Task: estimate the r²SCAN result for Co<sub>i</sub> in Ni<sub>5</sub>B<sub>2</sub> in C2/c.
Answer: binding energy of a single interstitial Co atom -2.85 eV, ΔV on adding one Co atom 13.5 Å³ and change in total magnetic moment of the cell on adding one Co atom 3.42 μB